Computed values

Q: What does rev-vdW-DF2 on r2SCAN+rVV10 geometries give for one HCl molecule in a-SiOCN (11 at.% H, Si40O40N18C10H14 supercell) (at the minimum-energy site of one simulation cell, centre 3.17 Å from the closest atom of the guest-free glass, closest contact H···N = 1.87 Å) (remark: not checked against measurements; the glass is a bond-switching model; for the intact gas, which may also react with the glass)?
A: The solution energy (from the free gas, negative if bound) is -0.57 eV.

Task: estimate the r²SCAN result for interstitially incorporated Ru in amorphous Ti42C17N41 (seeded in the largest open-volume sites and relaxed, site-averaged) (remark: not checked against measurements; a learned potential made the glass).
Answer: solution energy (against bulk Ru) 0.72 eV

Task: estimate the r²SCAN result for O at an interstitial site in dipalladium silicide (space group #189) (ground-state site, O neighbors: 2 Si, host Si off-lattice, O source: H2O, by-product: H2) (remark: not checked against measurements).
Answer: solution energy (without zero-point energy) 1.91 eV and solution energy (with zero-point energy) 1.67 eV

Q: What does PBEsol on r2SCAN geometries give for an isolated In atom dissolved in borosilicate glass (B/Si = 4/15) (q = +3, midgap Fermi level, mean over the most stable site in each supercell) (remark: not checked against measurements; the glass is a bond-switching model)?
A: The solution energy (against bulk In) is 7.41 eV and the solution energy (against a free In atom) is 4.69 eV.